a Ga vacancy near the interface of HfO2 on GaN(0001), 6.1 Å into the GaN from interface 1, the Ga face, (0001), of GaN against HfO2, at a site bonded to 4 N / DFT-HSE06 (remark: one site in one model; this method missed its lab check) / transition level above valence band of GaN (0/-1) 1.34 eV / transition level below conduction band of GaN (0/-1) 1.87 eV / transition level above valence band of amorphous HfO2 (0/-1) 2.46 eV / transition level below conduction band of amorphous HfO2 (0/-1) 3.09 eV
V_O filled by one H in amorphous In-Ta-O, In:Ta = 5:1, 6 sampled sites that can trap electrons, Fermi level at the conduction band minimum / DFT-r2SCAN (remark: a learned potential made the glass; not checked against measurements; single trapped electrons weren't searched, and may be lower in hybrids) / share of sites whose stable charge is +1 100 %
Ta [Im-3m], vacancy-mediated zinc diffusion on the tantalum sublattice, path: the lowest for long-range travel / RPBE (remark: a rival form or path lies close; the same calculation in PBEsol missed its lab check) / migration volume (positive if pressure raises the barrier) 0.6 Å³ / slope of the migration barrier with tensile biaxial strain in the (110) plane (minimum over orientations) -40 meV/% / slope of the migration barrier with tensile biaxial strain in the (110) plane (maximum over orientations) 31 meV/% / slope of the migration barrier with tensile strain under uniaxial stress along [100] -2 meV/%
binding of C<sub>2</sub>H<sub>3</sub>O<sub>2</sub>⁻ to [Sn(C<sub>2</sub>H<sub>3</sub>O<sub>2</sub>)(H<sub>2</sub>O)<sub>3</sub>]⁺ in water to form [Sn(C<sub>2</sub>H<sub>3</sub>O<sub>2</sub>)<sub>2</sub>(H<sub>2</sub>O)<sub>2</sub>] and H<sub>2</sub>O, ligand, in any protonation state: acetate / ωB97M-V/SMD//B3LYP-D4 with 12 explicit outer waters (remark: this method missed its lab check; the method's mean absolute error on like measurements is 2.5 log units) / log10 of the binding constant at 25 °C 3.5 / standard Gibbs energy of reaction at 25 °C -19.9 kJ/mol
Mo substituting for Si at the coherent interface of C54 TiSi2(001) with O-terminated α-quartz SiO2(0001), one solute atom per 0.59 nm², matched at 1:1 surface cells, rotated by 0.1°, SiO2 strained by -2.9% and -3.4%, with a the shortest axis and c the longest / DFT-PBEsol (remark: not checked against measurements; an idealized interface, with no sites tried inside the SiO2) / segregation energy from a substitutional site in bulk TiSi2 (negative if bound) (most stable site) -1.27 eV
amorphous InGaZnO_x (In/Ga/Zn molar ratio 1/2/1), Ga atom (bonded to 5 O at 1.87 to 2.01 Å), defect-free, quenched sample 7 / DFT-r2SCAN (remark: such values missed their lab check; a learned potential made the glass) / quadrupole coupling C_Q of ⁷¹Ga -23.6 MHz / field-gradient asymmetry η 0.47
W<sub>2</sub>C [P-31m], vacancy-mediated zirconium diffusion, on W's site, paired with a vacancy of W / DFT-r2SCAN / Bader charge of Zr (at the transition state) 1.51 e / magnetic moment of Zr (at the transition state) 0 μB / relaxation volume (at the transition state) 2.5 Å³ / shortest Zr-C distance (at the transition state) 2.17 Å / shortest Zr-W distance (at the transition state) 2.64 Å
gas-phase proton-transfer reaction Ti(CH<sub>3</sub>O)F<sub>3</sub> + CH<sub>3</sub>OH → Ti(CH<sub>3</sub>O)<sub>2</sub>F<sub>2</sub> + HF / ωB97X-D3(BJ) / Ti-F distance (reacting bond in the first reactant) 1.76 Å / Ti-F Mayer bond order (reacting bond in the first reactant) 0.93 / Hirshfeld charge on the Ti in the first reactant 0.78 e / H-O distance (reacting bond in the second reactant) 0.96 Å / H-O Mayer bond order (reacting bond in the second reactant) 0.98
NaCl [Fm-3m], in tension along [100], other stresses relaxed / DFT-r2SCAN (remark: this method missed its lab check; in r2SCAN an instability sets in before the peak) / ideal tensile strength (first peak of the true stress) 3.23 GPa / ratio of the ideal strength to the Young's modulus 0.058
reaction of SiF<sub>3</sub>-SiH<sub>3</sub> with H<sub>2</sub>O<sub>2</sub>/NH<sub>3</sub> in water (Si-Si bond oxidation, silicon cluster model), 3 further explicit waters, etchant at 1 mol/L, its parts already together, multistep oxidation / DLPNO-CCSD(T)/CBS//B3LYP-D4 plus ωB97M-V/SMD solvation (remark: this method missed its lab check; in ωB97M-V/SMD it lies below a neighboring minimum, so is no barrier from that side) / Gibbs energy of the second transition state relative to the separated reactants (H transfer, 25 °C) 40.9 kJ/mol
amorphous Ga-Zn oxide (Ga:Zn = 1:2), Zn atom (bonded to 4 O; 2.76 Å from the defect) at an O vacancy (charge +2; the missing O was bonded to 1 Ga and 3 Zn; nearest metals Zn at 2.5 Å, Zn at 2.7 Å, Zn at 2.8 Å, Zn at 2.9 Å and Ga at 3.0 Å) / LAK on r²SCAN geometries (remark: such values missed their lab check; a learned potential made the glass; includes a lasting rearrangement of the glass) / quadrupole coupling C_Q of ⁶⁷Zn 36.8 MHz
amorphous oxide of In and Zn in the atomic ratio 1:2, In atom (bonded to 5 O; to 4 O without the defect; 3.26 Å from the defect) at an O vacancy (charge +2; the missing O was bonded to 1 In and 3 Zn; nearest metals Zn at 1.8 Å, In at 2.5 Å, Zn at 2.5 Å, Zn at 2.6 Å and In at 3.3 Å) / LAK on r²SCAN geometries (remark: such values missed their lab check, which had only other elements; a learned potential made the glass; includes a lasting rearrangement of the glass) / quadrupole coupling C_Q of ¹¹⁵In -217 MHz
hydroxylated (-111) face of monoclinic-phase ZrO<sub>2</sub> bearing 4.5 bridging OH groups per square nanometer, O atom (bonded to C, and to Zr of the surface) of intact adsorbed RuCpEt(CO)2, coverage 0.75 per nm² / r²SCAN ΔSCF on r²SCAN+rVV10 geometries (remark: its lab check passed, but had no case like this) / core-level O 1s binding energy (from the vacuum level of the adsorbate-free surface, calibrated to one measured line) 538.55 eV / core-level O 1s binding-energy shift (relative to the substrate's own line) 3.89 eV / initial-state part of the O 1s shift (relative to the substrate's own line) 3.08 eV / final-state (screening) part of the O 1s shift (relative to the substrate's own line) 0.81 eV
ZrB2 [P6/mmm], interstitial F, under 1 bar of F2, if no compound forms / RPBE on rescaled r²SCAN geometries (remark: not checked against measurements) / log10 of the solubility in F atoms per host atom (100 °C) -49.4 / log10 of the solubility in F atoms per host atom (400 °C) -29.6 / log10 of the solubility in F atoms per host atom (800 °C) -20.3
low quartz (SiO<sub>2</sub>), carbon–fluorine defect pair (CO–FO), net spin 0 μB at charge +1 and 1 μB at charge 0 / DFT-HSE06 (remark: such values missed their lab check) / emission width at 0 K (electron capture at charge +1) 0.66 eV
gas-phase electron-impact dissociative ionization of SbCl<sub>3</sub>·py to SbCl<sub>2</sub>·py⁺ + a neutral Cl atom, with 2 electrons outgoing, py: pyridine / r²SCAN-D4//ωB97X-D3(BJ) (remark: not checked against measurements) / thermochemical threshold energy at 0 K 9.45 eV
pristine hexagonal La<sub>2</sub>O<sub>3</sub>(0001), reaction La* + BF3(g) → [1 B in La's place]* + LaF3(g) at a top La atom (originally bonded to 6 O), 1.20 nm² cell / rev-vdW-DF2//r²SCAN+rVV10 (remark: not checked against measurements) / reaction energy of the conversion 1.40 eV
clean Si(001)-2×1 with rebonded SB steps, reaction C2H2(g) → C2H2* (addition to dangling bonds; one C atom bonds to each site) at two neighbouring rebonded atoms at a step's foot (bare Si and bare Si), 4.73 nm² cell / transition-state theory on HSE06-D3(BJ)//r²SCAN+rVV10 (remark: r2SCAN+rVV10 missed its lab check on barriers; a barrierless path may exist; a higher saddle may lie on the way; a lower path may exist; a structure isn't fully relaxed; the saddle may be that of another motion; the steps were kept buckled, though a level form with spins is lower in some methods; the surface has already gained unpaired spins) / log10 of the rate constant of crossing the barrier in s⁻¹ (from the adsorbed state, 400 °C) -2.2 / log10 of the rate constant of crossing the barrier in s⁻¹ (from the adsorbed state, 600 °C) 1.7 / log10 of the rate constant of crossing the barrier in s⁻¹ (from the adsorbed state, 800 °C) 4.2 / log10 of the rate constant of crossing the barrier in s⁻¹ (from the adsorbed state, 1000 °C) 5.9
polar orthorhombic (Pca21) ZrO<sub>2</sub> with Pr on 12.5% of the cation sites and compensating vacancies on 3.12% of the O sites, stress-free, one quasi-random Zr28Pr4O62 cell, single domain, axis 1 the long one and 3 along the polarization as counted from fluorite / r²SCAN+rVV10 (remark: not checked against measurements; the polar phase is strongly distorted) / piezoelectric constant e33 -0.18 C/m² / piezoelectric constant e31 0.00 C/m² / piezoelectric constant e32 -0.60 C/m² / piezoelectric constant e15 0.21 C/m² / piezoelectric constant e24 0.82 C/m²
monoclinic HfO<sub>2</sub>, lutetium–lutetium defect pair (LuHf–LuHf), net spin 1 μB at charge -1 and 0 μB at charge -2, in a metastable form at charge -2 / DFT-r2SCAN (remark: one charge is never the lowest (negative U); the pair isn't bound at some charges; the host also self-traps holes; from an extrapolated curve; such barriers missed their lab check, and real ones can be far lower) / classical capture barrier from the configuration-coordinate curves (hole capture at charge -2) 0.00 eV / Marcus capture barrier (hole capture at charge -2) 0.01 eV
Ti<sub>2</sub>N [P4<sub>2</sub>/mnm], vacancy-mediated indium diffusion, on Ti's site, paired with a vacancy of Ti / optB86b-vdW on r²SCAN geometries (remark: not checked against measurements; the host rearranges differently round the pair and the lone vacancy) / solute-vacancy binding energy (positive if they attract) 1.17 eV
Al(C<sub>2</sub>H<sub>5</sub>)<sub>2</sub> on Al/Cu-terminated η2-CuAl(001) (axis setting b < c < a) / RPBE//rev-vdW-DF2 (remark: the same calculation in rev-vdW-DF2 missed its lab check) / formation energy (against Al(s), CH4(g) and H2(g)) 3.07 eV
wet-etch step in which aqueous OH⁻ breaks the Si-O bond of the SiO<sub>2</sub> cluster model Si(OH)<sub>3</sub>-OSi(OH)<sub>2</sub>F, 3 further explicit waters, etchant at 1 mol/L, associative path / B3LYP-D4/C-PCM (remark: this method missed its lab check) / Gibbs energy rise at 25 °C (between the two points that set ωB97M-V's barrier) 82.0 kJ/mol
amorphous InGaZnO_x (In/Ga/Zn molar ratio 1/4/1), Zn atom (with a share of the trapped electrons; neighbours O at 1.92, 1.99 and 2.04 Å; nearest metal Zn at 2.51 Å; 1.68 Å from the defect) at an O vacancy (charge 0; the missing O was bonded to 1 In, 1 Ga and 2 Zn; nearest metals Zn at 1.7 Å, In at 1.7 Å, Zn at 1.8 Å, Ga at 2.4 Å and Ga at 3.6 Å) / HSE06 ΔSCF on r²SCAN geometries (remark: not checked against measurements; a learned potential made the glass) / core-level Zn 2p binding-energy shift (relative to its element's mean in the defect-free film) 0.03 eV
β-Si<sub>3</sub>N<sub>4</sub>(0001) covered with NH<sub>2</sub> (6.0 nm⁻²) and NH (6.0 nm⁻²), band of the twist of NH2 bonded to Hf and Si (mixed with the wag of NH2 bonded to Hf and Si; 2 modes per cell) at the reacting site after the step N-H* + HfCl4 → N-HfCl3* + HCl, 1.5 nm² cell / DFT-PBEsol (remark: such values missed their lab check in r2SCAN+rVV10; the product may have lower forms) / harmonic wavenumber (intensity-weighted mean) 943 cm-1
SiHCl3 adsorbed on Si-terminated Mo3Si(110) precovered with 11.8 N per nm², 1.35 nm² cell / r²SCAN+rVV10//rev-vdW-DF2 (remark: the same calculation in rev-vdW-DF2 missed its lab check on clean surfaces; the surface itself rearranges; the layer rearranges into a lower form than its reference; may include a further rebuilding of the surface; it binds differently on the clean surface) / change in adsorption energy from the clean surface (positive if weaker) -0.02 eV
alpha-Al<sub>2</sub>O<sub>3</sub> [R-3c], nickel incorporated on the aluminum sublattice (NiAl), charge -2, spin 1/2, about C1 symmetry, nucleus: Ni with 4 O at 1.97 to 2.24 Å, part of the defect and with the most spin / DFT-HSE06 / net spin on the atom (in its Voronoi cell) 0.946 electrons / net s spin on the atom (in its PAW sphere) 0.005 electrons / net p spin on the atom (in its PAW sphere) 0.004 electrons / net d spin on the atom (in its PAW sphere) 0.931 electrons
adatom of nitrogen on the RhAl(110) surface terminated by a mixed aluminum–rhodium layer, 1.3 N atoms/nm², most stable site / rev-vdW-DF2 / height of N above the clean surface's top atoms 0.69 Å / distance from N to the nearest Al 1.82 Å / distance from N to the nearest Rh 2.26 Å / Bader charge of N -1.65 e
amorphous oxide of In and Ga in the atomic ratio 1:2, O atom (bonded to 1 In and 2 Ga; 2.94 Å from the defect) at an O vacancy holding one H (charge -1; as H on metal; the missing O was bonded to 2 In and 1 Ga; nearest metals In at 1.6 Å, Ga at 1.8 Å, In at 2.5 Å, Ga at 3.1 Å and Ga at 3.3 Å) / HSE06 on r²SCAN geometries (remark: such values missed their lab check; a learned potential made the glass; metals trap two of the electrons, and in HSE06 such forms are almost never as stable as charge +1) / quadrupole coupling C_Q of ¹⁷O 5.84 MHz
the reaction (CH3)2NNH2* → CH3N(CH2)NH2* + H* on Ir(111) precovered with 1.9 (EtCp) per nm², 1.61 nm² cell / RPBE//rev-vdW-DF2 (remark: the clean surface's cell may differ in width) / energy of the transition state less that on the clean surface, both relative to the gas 0.53 eV
gaseous Hf(OEt)4, name: tetraethoxohafnium / G0W0@ωB97X-D3(BJ)//ωB97X-D3(BJ) (remark: not checked against measurements) / binding energy of occupied level 7 (counted from the highest, with levels of like energy grouped) 14.2 eV / binding energy of occupied level 8 (counted from the highest, with levels of like energy grouped) 15.5 eV / binding energy of occupied level 9 (counted from the highest, with levels of like energy grouped) 15.9 eV / binding energy of occupied level 10 (counted from the highest, with levels of like energy grouped) 15.9 eV / binding energy of occupied level 11 (counted from the highest, with levels of like energy grouped) 20.1 eV / binding energy of occupied level 12 (counted from the highest, with levels of like energy grouped) 23.7 eV
Ni solute at the Σ7(0001) twist GB in hcp Ru, substituting for Ru, 0.75 solute atoms per nm² / PBEsol + Landauer transport (remark: the same calculation in r2SCAN missed its lab check on pure metals' clean boundaries; may not be converged) / specific resistance added to the clean boundary's -0.007 fΩ m² / specific resistance 0.618 fΩ m² / mean electron reflection probability 50.9 % / Landauer conductance per area 0.8231 ×10¹⁵ S/m²